r2SCAN gives the (102) surface of Ni5SiB (P4/nbm) (no spin) a γ_surf of 2.33 J m⁻².